amorphous HfO2 with 6.7 OH per 100 Å² of surface, reaction OH* + BuSH → SBu* + H2O (BuSH = butanethiol), 1.19 nm² surface unit cell, gas-phase pressure of 10 Pa by transition-state theory on r²SCAN+rVV10 (remark: not checked against measurements; one patch of a glass that a learned potential made) → Arrhenius-form activation energy for release of the gaseous product from the surface at 250 °C 0.89 eV, log10 A (s⁻¹) for desorption of the gaseous product at 250 °C 16.5, log10 of the desorption rate constant of the gaseous product in s⁻¹ at 250 °C 7.9